SiO2(101) (α-cristobalite, 4.9 single silanols/nm²), band of the Hf-O stretch of OH bonded to Hf (mixed with the motion of the slab's own bonds; the highest in wavenumber of 3 such; one mode per cell) at the reacting site before the step Hf-O-H* + TiCl4 → Hf-O-TiCl3* + HCl (earlier: HfCl4 binds at O-H and loses Cl as HCl, then H2O replaces the grafted group's Cl with OH, releasing HCl (three times)), 1.6 nm² cell; GGA-PBEsol; average length of the stretching bonds 1.915 angstrom
hydroxylated m-HfO2(-111) with terminal and bridging OH coverages of 2.3 and 2.3 nm⁻², C atom (bonded to 3 H and C; one of 2 alike) of intact adsorbed SiH3(NEt2), coverage 0.76 per nm²; PBEsol ΔSCF on r2SCAN+rVV10 geometries (remark: its lab check passed, but had no case like this); BE(C 1s) relative to E_vac of the surface prior to adsorption (single-line experimental calibration) 289.52 eV